First-principles data

[DFT-HSE06] Sc8C2O (C2/m), (110) surface, 11.2 Å film: WF = 3.00 eV
[r²SCAN+rVV10] Zr5Fe4Co (P4/mmm), (110) surface, 4.4 Å film: WF = 3.76 eV
[DFT-PBEsol] Au6GeBi2(0001) surface (#164), 17.4 Å thick film: WF = 4.78 eV
[HISS] ZrTa3Ga2 (Fmm2), (110) surface, 8.9 Å film: WF = 4.04 eV
[DFT-PBEsol] TaMo6 (R-3), (11-20) surface, 5.9 Å film: WF = 4.34 eV
[HSEsol] GaSb(100) surface (#119), 10.9 Å thick film: WF = 4.54 eV; vs lab value: GaSb (F-43m): work function 4 eV (single crystal, (100) face, p-type)
[DFT-r2SCAN] RhNi3(100) surface (#139), 7.1 Å thick film: WF = 4.88 eV
[DFT-PBEsol] MgPdGa, thin (10-10)-oriented layer, thickness: approx. 8 Å, indexing: ordered cell, substitution: Y for outermost Ga: WF = 3.50 eV
[DFT-r2SCAN] Au3CuIn, (100) film, about 8 Å thick (on the ordered crystal's own axes), with Ag for the outermost In: WF = 4.77 eV
[DFT-r2SCAN] Ta8Cr(110) surface (#139), 6.9 Å thick film: WF = 4.89 eV
[DFT-r2SCAN] Ti5VRh6(001) surface (#71), 12.1 Å thick film: WF = 4.29 eV
[DFT-r2SCAN] TaPt5 (C2/m), (110) surface, 14.1 Å film: WF = 5.34 eV